First-principles data

Compound  Space group  System  Functional  Remark  Top optical phonon [cm-1]
intermetallic Sc<sub>4</sub>HfTiIr<sub>6</sub>  C2/m  +1% (100) biaxial strain  PET-OMat-S (machine-learned potential)  without LO-TO splitting  277